Computed values

| Formula | Space group | System | Method | Remark | Result |
|---|---|---|---|---|---|
| Li2Ge3ON4 | Cm | - | r2SCAN+rVV10 with independent particles and HSE06's gap, where absorption reaches 1 per μm | by direct transitions alone, 0.28 eV above the indirect gap | photon energy at which the absorption coefficient reaches 1 μm⁻¹ 3.42 eV |
| SbOBr | C2/m | - | HSE06 | - | calculated direct gap Eg^dir 2.86 eV |
| Na3Ag3Sb2 | R-3m | - | PBE | - | mass density 4.99 g/cm^3; E_hull (compound itself excluded from the hull) 2 meV/atom; cohesive energy of the solid 2.30 eV atom⁻¹ |
| Li2AlBS4 | I-4 | wavelength: 1064 | at 1064 nm, r2SCAN carried to HSE06's gap by Miller's rule | - | largest phase-matchable effective SHG coefficient at 1064 nm 0.00 pm/V; nonlinear optical figure of merit d²/n³ for phase matching at 1064 nm 0.00 pm²/V²; Kurtz–Perry effective NLO coefficient dKP at a fundamental wavelength of 1064 nm 3.83 pm/V; maximum SHG coefficient d for parallel pump and harmonic polarizations at 1064 nm 5.23 pm/V |
| Sr(IO3)2 | Fdd2 | - | G0W0@r2SCAN (with r2SCAN's spin-orbit coupling added) | - | calculated smallest direct gap from G0W0 with spin-orbit coupling 6.42 eV; calculated direct QP gap minus fundamental QP gap (G_0W_0, SOC included) 0.09 eV |
| RbCdBr3 | I4/mcm | - | Pollmann-Büttner model on r2SCAN+rVV10, with the ions' screening | - | direct-exciton EB with ionic screening included 0.1243 eV; direct-exciton radius r_exc including lattice polarization 8.9 Å |
| PON | Pmmn | - | r2SCAN | - | V/N 10.9 Å³ per atom |
| CeRu2Ga2B | P4/mmm | - | r2SCAN | - | V/N 16.2 Å³ per atom |